Q: What does LAK on r²SCAN geometries give for an O atom (bonded to 2 Ga and 1 Zn; 3.80 Å from the defect) at interstitial H (charge -1; as a hydroxyl; nearest metals Zn at 2.5 Å, In at 2.5 Å, In at 2.7 Å, Zn at 2.7 Å and Zn at 2.8 Å) in amorphous InGaZnO₄ quenched at 270 K/ps (remark: such values missed their lab check; a learned potential made the glass; the structure isn't a minimum in HSE06; it may ionize in a larger cell; metals trap two of the electrons, and in HSE06 such forms are almost never as stable as charge +1; includes a lasting rearrangement of the glass; the sign means little, as η is near 1)?
A: The ¹⁷O quadrupolar coupling constant C_Q is -3.90 MHz.